Calculated properties

* cubic O6Ra2SnZr (space group Fm-3m), neutral zirconium-site vacancy (V_{Zr}), periodic cell with 40 atoms: HSE12 net spin magnetic moment per cell 4 Bohr magnetons, largest atomic spin magnetic moment 0.311 Bohr magnetons
* CuAu-ordered copper indium disulfide (space group P-4m2), iridium-for-indium substitution (Ir_{In}), on 1 of 8 sublattice sites: N12 (remark: doubtful: the moment doesn't fit the electron count, so bands are partly filled on this k-mesh) net spin magnetic moment per cell 0.654 Bohr magnetons, largest atomic spin magnetic moment 0.316 Bohr magnetons
* orthorhombic Sc2Se2Te (space group Immm), bismuth-for-tellurium substitution (Bi_{Te}), on 1 of 9 sublattice sites: r²SCAN+rVV10 net spin magnetic moment per cell 1 Bohr magnetons, largest atomic spin magnetic moment 0.390 Bohr magnetons
* orthorhombic strontium zirconium oxide (space group Pnma), silver-for-strontium substitution (Ag_{Sr}), on 1 of 8 sublattice sites: r²SCAN net spin magnetic moment per cell 1 Bohr magnetons, largest atomic spin magnetic moment 0.339 Bohr magnetons
* CuSO3 (space group C2/m), neutral Cu vacancy, 30-atom cell: r²SCAN+D3(BJ) (remark: doubtful: the moment doesn't fit the electron count, so bands are partly filled on this k-mesh) net spin magnetic moment per cell 0.764 Bohr magnetons, largest atomic spin magnetic moment 0.569 Bohr magnetons
* CuBS2 (space group I-42d), Bi substituting for Cu, 1 in 8: r²SCAN (remark: doubtful: the moment doesn't fit the electron count, so bands are partly filled on this k-mesh) net spin magnetic moment per cell 0.591 Bohr magnetons, largest atomic spin magnetic moment 0.104 Bohr magnetons
* Y4S3O4 (space group Amm2), neutral Y vacancy (site 2 of 3), 33-atom cell: r²SCAN net spin magnetic moment per cell 1 Bohr magnetons, largest atomic spin magnetic moment 0.161 Bohr magnetons
* tetragonal F5KNaNbO (space group P4/nmm), neutral sodium-site vacancy (V_{Na}), periodic cell with 36 atoms: r²SCAN net spin magnetic moment per cell 1 Bohr magnetons, largest atomic spin magnetic moment 0.283 Bohr magnetons